Compound, Space group, System, Theory, Volume [Å³ per atom]
NbVO5, Cm, at 12 GPa, GGA-PBEsol, 12.0
monoclinic Cs₅RbBr₆, #10, -, PET-MAD-S 1.6 (machine-learned potential), 39.6
cubic Cs₂PbGeBr₆, #225, -, r²SCAN, 37.7
trigonal W₂Se₃Te, #164, -, PBE+D3(BJ), 20.9